Computed values

r2SCAN meta-GGA run on glassy InGaZnO4, O atom (bonded to 2 In, 1 Ga and 1 Zn at 1.86 to 2.51 Å), non-defective cell, melt-quench realization 4 (remark: such values missed their lab check; a learned potential made the glass) finished: ¹⁷O quadrupole coupling C_Q (eQV_zz/h) = -2.89 MHz, EFG asymmetry parameter η = 0.54